According to CHGNet 0.3.0 (machine-learned potential), a 2D form of TaSnSe4 (-3% uniaxial strain along the shortest lattice vector) has an energy relative to the unstrained structure of 2.265 meV/atom and an in-plane uniaxial stress (+ tensile, − compressive) of -0.565 N/m.